First-principles data

Task: estimate the DFT (r2SCAN) result for the MgZn<sub>2</sub>Se<sub>3</sub>(310) surface [Cmc2<sub>1</sub>].
Answer: surface energy 0.41 J/m²